{"formula": "AlBAs2", "sg": "R3m", "case": "-0.8% biaxial strain in the (0001) plane", "xc": "PBEsol+D3(BJ)", "atomic volume [A^3/atom]": 17.5}